First-principles data

| formula | space group | system | method | remark | result | experiment |
|---|---|---|---|---|---|---|
| chalcopyrite CuInS2 | I-42d | - | r2SCAN meta-GGA | - | calculated band-gap energy 0.32 eV | band gap = 1.5 eV (chalcopyrite, 298 K) |
| PbICl | C2/m | - | r²SCAN+rVV10 | - | crystal density 6.40 g/cc; energy relative to competing phases 37 meV per atom; cohesive energy E$_c$ 3.02 eV per atom | - |
| YCu2Be2Al | Cmmm | - | r2SCAN meta-GGA | - | r2SCAN resistivity of a square wire of width 8 nm at room temperature 20.7 uOhm cm | - |
| SnIn$_7$Ca | Fmm2 | - | r2SCAN meta-GGA | - | solar absorption efficiency of a flat surface 16 %; plasmonic quality factor −ε$_1$/ε$_2$ at 633 nm 1.63; reflectivity R(λ = 633 nm) 84 %; daylight transmittance at a film thickness of 10 nm 17 %; 633 nm reflectivity contrast between light polarizations 4 points; mean interband contribution to Im ε between 800 and 2500 nm 92.0 | - |
| ZnMnCa$_2$Sb$_2$F$_2$ | Pccm | - | r2SCAN meta-GGA | - | ΔH$_f$ -1.95 eV per atom | - |
| half-Heusler TiFeTe | - | compare: mixture | PBEsol against the same mixture | - | PBEsol energy relative to the mixture of competing phases -63 meV per atom | - |
| Cd$_4$MgCa | F$\bar{4}$3m | wavelength: 300, thickness: 10 | PBEsol, for the best-conducting or the mean polarisation | - | lowest plasmon energy (best-conducting or mean polarization) 8.40 eV | - |
| Rb2SnO3 | Cmcm | - | HSE06 hybrid DFT | - | calculated smallest direct gap 4.01 eV | - |
| LuSe3 | Cmcm | - | r²SCAN+rVV10 | - | photon-energy span of the hyperbolic band 2.52 eV; CIE 1976 a,b chroma 17; L* 85; colour coordinate a* -6; color coordinate b* 16; lowest principal plasma energy 0.50 eV | - |
| NiYBC | P4/nmm | - | r2SCAN meta-GGA | - | rms Fermi velocity 5.71 10⁵ m/s; ω$_p$,mid/ω$_p$,min 1.1 | - |
| CeOs4P12 | Im-3 | - | r2SCAN meta-GGA | - | bulk modulus 188 GPa | bulk modulus = 150 GPa (filled skutterudite, LaFe4P12 type, x-ray diffraction) |
| Li$_2$SO$_4$·H$_2$O | P2$_1$ | - | r2SCAN meta-GGA | without LO-TO splitting | top zone-centre optical mode 3643 cm-1 | - |